At the DFT-PBE level, a neutral As vacancy defect (next to 1 Al and 3 Ga) in CuPt-ordered Ga0.5Al0.5As (R3m) (pure-element reservoirs, 28-atom supercell) shows a formation energy of 3.38 eV. At the DFT-PBE level, a neutral Ti vacancy in tetragonal SrTiO3 (I4/mcm) (30-atom cell) (remark: doubtful: the moment doesn't fit the electron count, so bands are partly filled on this k-mesh) shows a net spin moment of the cell of 3.749 μB and a largest spin moment on one atom of 0.457 μB. According to DFT-PBEsol, neutral interstitial Li in Li2IrReO6 (R3) (simulation box of 40 atoms) (remark: doubtful) has a net spin moment of the cell of 0.342 μB and a largest spin moment on one atom of 0.056 μB. At the AM05 level, FeRu2Co3Ni6 (Cm) shows a net magnetic moment of 0.81 μB per atom. According to DFT-PBE, GaAl2 (001) (I4/mmm) (slab thickness = 5.9 Å) has a work function of 4.32 eV. According to DFT (LDA), HfTiN2 (C2/m) has a density of states within about 0.4 eV of the Fermi level of 0.387 states/eV per atom. At the DFT-PBE level, Si3Ge (P-4m2) shows a bulk modulus of 82 GPa. According to revTPSS, zincblende Si0.5Ge0.5 (remark: doubtful: it includes the strain energy of another functional's geometry) has a formation energy of 0.01 eV per atom. At the DFT (LDA) level, the (100) surface of CaNi2As2 (I4/mmm) (4.1 Å film) shows a density of states within about 0.2 eV of the Fermi level of 0.508 states/eV per atom. According to DFT (LDA), ordered In0.5Ga0.5P3O9 (P1) has a volume of 12.2 Å³ per atom. According to DFT (LDA), ordered In0.5Ga0.5Sb (11-20) (P3m1) (slab thickness = 6.8 Å) has an electron affinity of 4.44 eV. According to DFT (LDA), ordered Sn0.5Ge0.25Si0.25 (R3m) (remark: doubtful: it includes the strain energy of another functional's geometry) has a formation energy of 0.11 eV per atom.